First-principles data

We ran RPBE//rev-vdW-DF2 on the reaction SiHN(CH3)2* → N(CH3)2* + SiH* on Si-terminated PtSi(011) (axes b < a < c) and found that its activation energy from the adsorbed reactant is 0.58 eV. When the reaction SiH4* → SiH3* + H* on Rh(111) precovered with 9.9 Si per nm² (1.01 nm² cell) is calculated with r2SCAN+rVV10//rev-vdW-DF2 (remark: the same calculation in rev-vdW-DF2 missed its lab check on clean surfaces' barriers; the slab's lower magnetic state isn't used), the activation energy from the adsorbed reactant is 0.23 eV, the reverse reaction barrier with respect to separately adsorbed products is 1.58 eV and the saddle-point energy with respect to the gaseous reactant is -0.02 eV. When the reaction CHCHO* → C2H2* + O* on Mo(111) is calculated with r2SCAN+rVV10//rev-vdW-DF2 (remark: the same calculation in rev-vdW-DF2 missed its lab check), the activation energy from the adsorbed reactant is 0.68 eV. When the reaction Al(CH3CH(CH2)CH3)(EtCp)* → Al(EtCp)* + CH3CH(CH2)CH3* on Al/Ir-terminated IrAl(110) is calculated with r2SCAN+rVV10//rev-vdW-DF2 (remark: the same calculation in rev-vdW-DF2 missed its lab check; a much lower path may exist), the activation energy from the adsorbed reactant is 1.83 eV. When *CH3CH → *CH2CH + *H on CoSi2(111) (Si-terminated) is calculated with r2SCAN+rVV10//rev-vdW-DF2 (remark: the same calculation in rev-vdW-DF2 missed its lab check), the activation energy from the adsorbed reactant is 1.01 eV. When the cleavage of one H atom from adsorbed CH2CCHC(CH2)OH to form CH2CCHC(CH2)O* and H* on the Sc/Si termination of ScSi(010) (axes chosen so that c < a < b) is calculated with rev-vdW-DF2 (remark: this method missed its lab check), the activation energy from the adsorbed reactant is 0.42 eV and the saddle-point energy with respect to the gaseous reactant is -2.55 eV. When the reaction Ta(NH3)F4* → Ta(NH2)(HF)F3* on N-terminated ε-TaN(10-11) is calculated with r2SCAN+rVV10//rev-vdW-DF2 (remark: the same calculation in rev-vdW-DF2 missed its lab check; only an estimate, as no saddle converged), the activation energy from the adsorbed reactant is 2.40 eV. When decomposition of adsorbed Co(PF2)(PF3) to adsorbed Co(PF2) and adsorbed PF3 on Al/Co-terminated CoAl(110) is calculated with rev-vdW-DF2 (remark: this method missed its lab check; the saddle has no imaginary mode on a rigid slab; an earlier saddle may be higher), the activation energy from the adsorbed reactant is 0.19 eV. We ran rev-vdW-DF2 on the reaction CCHCCCH(C)O* → CCHCC* + CCHO* on Ru(10-15) (remark: this method missed its lab check) and found that its activation energy from the adsorbed reactant is 0.49 eV. We ran r2SCAN+rVV10//rev-vdW-DF2 on H loss from cyclo[C(CH2CH3)CH2CH2CH2CH2]* to the surface, giving cyclo[C(CH2CH3)CH2CH2CH2CH]* + H*, on Ir(211) (remark: the same calculation in rev-vdW-DF2 missed its lab check; the top lies below the separated reactants or products) and found that its activation energy from the adsorbed reactant is -0.09 eV. We ran rev-vdW-DF2 on the reaction CH3CH2CH2CH2* → CH3CH2CH2CH* + H* on N/Ti-terminated TiN(100) (remark: this method missed its lab check) and found that its activation energy from the adsorbed reactant is 1.90 eV. When the dissociation of Mo(NH3)(PF3)* into Mo(PF3)* and NH3* on Mo/N-terminated β-Mo2N(001) is calculated with r2SCAN+rVV10//rev-vdW-DF2 (remark: the same calculation in rev-vdW-DF2 missed its lab check), the activation energy from the adsorbed reactant is 0.50 eV. When the elementary step Al(C2H5)I* → Al(C2H5)* + I* on the Al-terminated (110) surface of γ-TiAl is calculated with r2SCAN+rVV10//rev-vdW-DF2 (remark: the same calculation in rev-vdW-DF2 missed its lab check; the slab's lower magnetic state isn't used), the activation energy from the adsorbed reactant is 0.05 eV. When *CHCO → *CHC + *O over Co(0001) is calculated with rev-vdW-DF2 (remark: this method missed its lab check), the activation energy from the adsorbed reactant is 1.45 eV. When *CHNH2 → *CNH2 + *H over W(110) is calculated with optB88-vdW//rev-vdW-DF2 (remark: the same calculation in rev-vdW-DF2 missed its lab check), the activation energy from the adsorbed reactant is 0.32 eV. We ran RPBE//rev-vdW-DF2 on bond scission in CNH2* to give NH2* and a carbon adatom on the Si-terminated IrSi(011) facet (axes ordered b < a < c) and found that its activation energy from the adsorbed reactant is 1.35 eV.